At the HSE06 level, V_As near the interface of coherently strained In0.5Ga0.5P on GaAs(001) (7.7-Å depth into GaAs relative to interface 1, bonded to 4 Ga atoms) (remark: one site in one model; one charge is only metastable; this method missed its lab check) shows a +2/+1 trap level above the In0.5Ga0.5P valence band edge of 0.12 eV and an E_CBM(In0.5Ga0.5P) − ε(+2/+1) of 1.64 eV.